With r²SCAN, we obtain for barium aluminum oxide (Ba2Al2O5) in P4/mmm (at 20 GPa) a bulk modulus of 222 GPa. Calculations on Rb2TeO4 in I4/mmm with GGA-PBEsol yield a bulk modulus of 61 GPa. With r²SCAN, we obtain for Rb2HgSnSe4 in I-42m a bulk modulus of 21 GPa. Calculations on barium magnesium zinc nitride (Ba2MgZnN) in P4/mmm with r²SCAN yield a bulk modulus of 38 GPa. With r²SCAN, we obtain for plutonium germanide (PuGe3) in Pm-3m (remark: not the ground state; doubtful) a bulk modulus of 81 GPa. Calculations on CuAg5Sn2 intermetallic in Pm with PET-OMat-S (machine-learned potential) yield a bulk modulus of 75 GPa. With r²SCAN, we obtain for yttrium platinum silicide (Y2Pt5Si2) in P4/mmm a bulk modulus of 168 GPa. Calculations on Pb3Nb2TiO9 in P-3m1 with r²SCAN yield a bulk modulus of 188 GPa. Calculations on Ag2NiSn intermetallic in P4/nmm with HSE06 (remark: doubtful: it relaxed to a cell whose proportions differ from the given one's by over 8%) yield a bulk modulus of 102 GPa. Calculations on Cu4LiAl intermetallic in C2/m with GGA-PBEsol yield a bulk modulus of 118 GPa. Calculations on W5Ir intermetallic in Cmmm with SevenNet-l3i5 (machine-learned potential) yield a bulk modulus of 312 GPa. Calculations on HfSi3C4 in P-43m (Imm2 order with 50% unlike pairs) with GGA-PBEsol yield a bulk modulus of 195 GPa. Calculations on Mo4IrRhNi2 in P4/mmm with PET-OMat-S (machine-learned potential) yield a bulk modulus of 254 GPa. Calculations on Ti2Nb7 intermetallic in C2/m (at 2 GPa) with GGA-PBEsol yield a bulk modulus of 172 GPa. With GGA-PBEsol, we obtain for magnesium silver zinc selenide (MgAgZn2Se4) in Ama2 a bulk modulus of 58 GPa. With r²SCAN, we obtain for SrIrRu intermetallic in Imma a bulk modulus of 145 GPa. Calculations on In2NbSbO8 in P2 with CHGNet 0.3.0 (machine-learned potential) yield a bulk modulus of 128 GPa. Calculations on zirconium ruthenium silicide (Zr6RuSi2) in P-62m with HSE06 yield a bulk modulus of 131 GPa. Calculations on Zr8NiPdGa2 in P422 with r²SCAN yield a bulk modulus of 118 GPa. With MACE-MPA-0 (machine-learned potential), we obtain for MnNiSn intermetallic in P63/mmc a bulk modulus of 109 GPa. Calculations on ordered Rb1.5KLi0.5As in R-3m (on the lattice of Rb3K2LiSb2) with HSE06 yield a bulk modulus of 7 GPa. With MACE-MPA-0 (machine-learned potential), we obtain for Ge4Sn2S3Se3 in Cm (remark: doubtful: it relaxed to a cell whose proportions differ from the given one's by over 8%) a bulk modulus of 24 GPa. Calculations on ordered SrSe0.25Te0.75 in Cmmm (on the lattice of Ca4SeTe3) with PET-MAD-S 1.6 (machine-learned potential) yield a bulk modulus of 64 GPa. Calculations on Y2Zn2In intermetallic in P4/mbm with r²SCAN yield a bulk modulus of 70 GPa.